Simulation summary

Ta3VO10 [Amm2] was studied in DFT (r2SCAN) (remark: doubtful), where its hole mass (harmonic mean over directions) equals 4.828 m_e.
Within DFT (PBEsol), BaAl2SnO6 [P4/mmm] is found to have a formation energy of -2.3 eV/atom.